According to sX-LDA, trisilver phosphate (Ag3PO4) in No. 218 (+0.8% axial strain in the [001] direction) has a theoretical bandgap energy of 1.85 eV.

According to r2SCAN, pyrite-type GeN2 (-1% axial strain in the [111] direction) has a theoretical bandgap energy of 3.00 eV.

At the PBEsol level, W2Mn4GeSi in No. 123 shows an electronic DOS in a window of about ±0.2 eV centered on the Fermi energy of 0.455 states/eV per atom, an arithmetic mean of the Voigt and Reuss shear moduli of 118.3 GPa, a modulus of elasticity (Hill average) of 310.7 GPa, an elastic stiffness coefficient c11 of 448.0 GPa, an elastic stiffness coefficient c12 of 182.2 GPa and an elastic stiffness coefficient c13 of 188.6 GPa.

At the DD-RSH-CAM level, Rb2SnPo2 in Ibam shows a theoretical E_g (direct) of 1.585 eV.

At the r2SCAN level, LaPdAs in No. 109 shows an E_form of -1.36 eV atom⁻¹.

According to PET-OMat-S (machine-learned potential), Sc4MnPd2Zn in No. 166 (remark: without LO-TO splitting) has a highest optical phonon frequency at Γ of 242 cm-1.

At the r2SCAN level, W2S2TeSe in No. 44 shows a volume per atom of 21.2 Å^3/atom.

At the PBEsol+SOC level, Co4PdCu in No. 174 (-0.8% axial strain in the [11-20] direction) shows an electronic DOS in a window of about ±0.2 eV centered on the Fermi energy of 0.960 states/eV per atom, a maximum local spin moment of 1.717 μB and a magnitude of the largest atomic orbital magnetic moment of 0.074 μB.